First-principles data

Compound & Space group & Case & Method & Remark & Result & experimental value \\
\hline
Zn₄B₆O₁₂Se & I-43m, cubic & (100) slab, half a plane of B termination above 2 Zn, from the bulk band edges & r2SCAN & - & ionization potential 7.8 eV & - \\
Tb3WO6(BO3) & P63 & Si on B's site, in the growth that favours it most & r2SCAN with HSE06 band edges & - & formation energy with Fermi level at valence band top (charge +1) -0.71 eV; formation energy with Fermi level at valence band top (charge 0) 3.28 eV; formation energy with Fermi level at valence band top (charge -1) 7.30 eV & - \\
DyFe₂SiC & Cmcm, orthorhombic & (112) slab, Fe termination above Si & r2SCAN & - & work function 4.0 eV & - \\
Sr₂MgWO₆ (strontium magnesium tungstate) & I4/m, tetragonal & Mg on the W site & HSE06 & - & transition level above valence band (-1/-3) 1.64 eV; transition level below conduction band (-1/-3) 2.82 eV; transition level above valence band (-3/-4) 2.00 eV; transition level below conduction band (-3/-4) 2.46 eV & - \\
Sm3Au3Bi4 & I-43d & interstitial Bi & r2SCAN+rVV10 with HSE06 band edges & - & zero phonon line (hole capture at charge +1) 0.40 eV; relaxation energy (hole capture at charge +1) 0.07 eV; emission peak if radiative (hole capture at charge +1) 0.33 eV; emission width at 300 K (hole capture at charge +1) 0.14 eV & - \\
BaRu₂O₆ & P-31m, trigonal & - & r2SCAN & - & computed band gap 0.9 eV & - \\
NaLiCO₃ (lithium sodium carbonate) & P1, triclinic & (011) slab, Li termination above Li and O, from the bulk band edges & r2SCAN & - & electron affinity 0.0 eV & - \\
Cu₄In₃AlSe₈ & P1, triclinic & (001) slab, Cu termination above Se, from the bulk band edges & r2SCAN & - & ionization potential 5.1 eV & - \\
AgRuF₆ & R-3, rhombohedral & (01-12) slab, F termination above 2 F & r2SCAN & - & outer atoms move out from slab middle (F) 0.05 Å & - \\
Ba₆Te₃SeS₂ & C2/m, monoclinic & F-for-S substitution, in the growth that favours it most & r2SCAN+rVV10 with HSE06 band edges & - & formation energy with Fermi level at valence band top (charge +1) -1.38 eV; formation energy with Fermi level at valence band top (charge 0) 0.93 eV & - \\
Mo & Im-3m & Zr migration by the vacancy mechanism, bcc, on Mo's site, paired with a vacancy of Mo & r2SCAN & - & migration barrier (in all three dimensions) 1.54 eV; top of the highest hop in which the guest moves 0.79 eV; activation energy of diffusion 4.46 eV; vacancy formation energy 3.07 eV; solute-vacancy binding energy (positive if they attract) 0.16 eV & Mo (phase not stated): activation energy of diffusion = 449.2 kJ/mol, or 4.656 eV (for Zr, 1923 to 2108 K, chemical diffusion, 0-10 at% Zr) \\
CaGa₂As₂ & P6₃/mmc, hexagonal & (10-10) slab, Ga (out of GaAs) termination above As (out of GaAs) and Ca & r2SCAN & - & tensile surface stress averaged over directions 0.6 N/m & - \\
BaCaSn & Pnma, orthorhombic & (001) slab, Ba termination above Sn & r2SCAN & - & surface energy 0.6 J/m2 & - \\
SrRu₀.₅Mo₀.₅O₃ & Pm-3m, cubic & disordered solid solution & r2SCAN+U & - & formation energy -2.4 eV/atom & - \\
Co₃InSnS₂ & R-3m, rhombohedral & N-for-S substitution, in the growth that favours it most & r2SCAN with HSE06 band edges & - & formation energy with Fermi level at valence band top (charge +1) 1.62 eV; formation energy with Fermi level at valence band top (charge 0) 1.85 eV; formation energy with Fermi level at valence band top (charge -1) 2.32 eV & - \\
Zn₃BeTe₄ & P-43m, cubic & Te self-interstitial, in the growth that favours it most & r2SCAN+rVV10 with HSE06 band edges & - & formation energy with Fermi level at valence band top (charge +2) 2.53 eV; formation energy with Fermi level at valence band top (charge +1) 2.45 eV; formation energy with Fermi level at valence band top (charge 0) 2.79 eV; formation energy with Fermi level at valence band top (charge -1) 5.07 eV; formation energy with Fermi level at valence band top (charge -2) 6.93 eV & - \\
Sr₃Si₂As₄ & C2/c, monoclinic & neutral Si vacancy, Si-rich & r2SCAN+rVV10 & - & formation energy 2.4 eV & - \\
BaSc₂Te₄ & Pnma, orthorhombic & Ba self-interstitial, in the growth that favours it most & r2SCAN+rVV10 with HSE06 band edges & further charges may be stable & formation energy with Fermi level at valence band top (charge +2) 2.29 eV; formation energy with Fermi level at valence band top (charge +1) 3.24 eV; formation energy with Fermi level at valence band top (charge 0) 4.26 eV & - \\
zinc-blende boron nitride & - & Fe diffusing interstitially, doubly positive & RPA+ on HSE06's orbitals & At the highest saddle the closed shell isn't the lowest electronic state; this method missed its lab check & migration barrier (in all three dimensions) 3.54 eV & - \\
TiRhSi & Pnma, orthorhombic & (101) slab, TiSi termination above Ti & r2SCAN & - & surface energy 2.2 J/m2 & - \\
SnO (tin monoxide) & Pbcm, orthorhombic & - & r2SCAN+rVV10 & - & layer thickness between outermost nuclei 2.65 Å; layer spacing in the crystal 5.86 Å; shortest contact between layers 3.90 Å & - \\
Nb₂Al₀.₇₅Ga₀.₂₅C & P6₃/mmc, hexagonal & disordered solid solution & r2SCAN & - & mean nearest neighbour distances (Nb–Al) 2.86 Å; mean nearest neighbour distances (Nb–Ga) 2.85 Å; mean nearest neighbour distances (Al–Al) 3.10 Å; mean nearest neighbour distances (Al–Ga) 3.12 Å; mean nearest neighbour distances (Ga–Ga) 3.14 Å & - \\
ZrRhSb & F-43m, cubic & hole self-trapping & r2SCAN & no self-trapped carrier was found & trapping energy 0.00 eV & - \\
LuCu2O4 & I41/a & (110) surface, ending in O over Lu, from the bulk band edges & HSE06 & - & ionization potential 6.7 eV & - \\
RhO2 & P42/mnm & (110) surface, ending in O over Rh2O2 & r2SCAN & - & surface energy 1.5 J/m2 & - \\
MgCoBO₄ & Pnma, orthorhombic & Co self-interstitial, in the growth that favours it most & r2SCAN with HSE06 band edges & - & formation energy with Fermi level in mid gap 4.32 eV & - \\
Pd₂MnSn & Fm-3m, cubic & (111) slab, half a plane of Mn termination above Pd & r2SCAN & - & outer atoms move out from slab middle (Mn) -0.27 Å & - \\
β-cadmium diphosphide & - & Cd vacancy, in the growth that favours it most & r2SCAN with HSE06 band edges & further charges may be stable & formation energy with Fermi level in mid gap 1.70 eV & - \\
BaCuP & P6₃/mmc, hexagonal & (10-10) slab, half a plane of Ba termination above CuP & r2SCAN & - & surface energy 0.9 J/m2 & - \\
YAlSi & Cmcm, orthorhombic & (010) slab, Y termination above Si & r2SCAN & - & surface energy 1.5 J/m2 & - \\
M'-type yttrium tantalate & - & O vacancy, site 4g at 0.27 0.44 0.99 & DD-RSH-CAM & - & transition level above valence band (-1/-2) 6.13 eV; transition level below conduction band (-1/-2) 0.80 eV & - \\
ordered In₀.₈₇₅Al₀.₁₂₅P & F-43m, cubic & O-for-P substitution, site 16e at 0.88 0.88 0.88, in the growth that favours it most & r2SCAN+rVV10 with HSE06 band edges & - & formation energy with Fermi level at valence band top (charge +1) 2.23 eV; formation energy with Fermi level at valence band top (charge 0) 3.43 eV; formation energy with Fermi level at valence band top (charge -1) 4.94 eV & - \\